Computed values

Q: What does SevenNet-0 (machine-learned potential) give for HfSnO$_4$ (Pmmm)?
A: The formation energy is -2.64 eV/atom.

Task: estimate the DFT-PBE result for the (100) surface of Li3PSe4 (I-42m) (11.9 Å film).
Answer: surface energy 0.33 J/m2